First-principles data

With r2SCAN, we obtain for BaPb14Ti16SnO48 in Pmm2 a mass density of 7.32 g/cm³, an energy relative to the most stable decomposition products of 10 meV per atom and an E_coh per atom of 5.79 eV atom⁻¹.
With r2SCAN+rVV10, we obtain for K3Bi2ScS6 in P-3m1 a mass density of 4.21 g/cm³, an energy relative to the most stable decomposition products of 20 meV per atom and an E_coh per atom of 3.84 eV atom⁻¹.
Calculations on LaIrC2 in P41 with r2SCAN+rVV10 yield a mass density of 9.77 g/cm³, an E_coh per atom of 7.23 eV atom⁻¹ and a DOS at E_F of 0.156 per eV per atom.
Calculations on CaLaCoN2 in Pnma with r2SCAN yield a mass density of 5.34 g/cm³, an energy relative to the most stable decomposition products of -2 meV per atom and an E_coh per atom of 5.10 eV atom⁻¹.
With r2SCAN, we obtain for YThB5 in P21/c a mass density of 6.71 g/cm³, an energy relative to the most stable decomposition products of 26 meV per atom, an E_coh per atom of 6.46 eV atom⁻¹ and a DOS at E_F of 0.18 per eV per atom.
With r2SCAN, we obtain for AuSn3 in Im-3 a mass density of 8.24 g/cm³, an E_coh per atom of 3.32 eV atom⁻¹ and a DOS at E_F of 0.468 per eV per atom.
Calculations on RbBaP in P4/nmm with r2SCAN+rVV10 yield a mass density of 3.47 g/cm³, an energy relative to the most stable decomposition products of 83 meV per atom and an E_coh per atom of 3.02 eV atom⁻¹.
With r2SCAN, we obtain for In2SnTe3 in Immm a mass density of 6.53 g/cm³, an energy relative to the most stable decomposition products of 71 meV per atom, an E_coh per atom of 2.81 eV atom⁻¹ and a DOS at E_F of 0.47 per eV per atom.
As measured, Mo2B (tetragonal, I4/mcm) has a density of 9.31 g/cm³ (theoretical density). Calculations on Mo2B in Fddd with r2SCAN yield a mass density of 9.24 g/cm³, an energy relative to the most stable decomposition products of 34 meV per atom, an E_coh per atom of 6.13 eV atom⁻¹ and a DOS at E_F of 0.60 per eV per atom.
Calculations on TaW3C4 in P-6m2 with r2SCAN yield a mass density of 15.19 g/cm³, an energy relative to the most stable decomposition products of 118 meV per atom, an E_coh per atom of 7.98 eV atom⁻¹ and a DOS at E_F of 0.33 per eV per atom.
Calculations on K3Li2Cu3Ti4O12 in C2/m with r2SCAN+U yield a mass density of 4.13 g/cm³ and an energy relative to the most stable decomposition products of 68 meV per atom.
Calculations on CaTa2S4 in Pnnm with r2SCAN yield a mass density of 6.42 g/cm³ and an E_coh per atom of 5.83 eV atom⁻¹.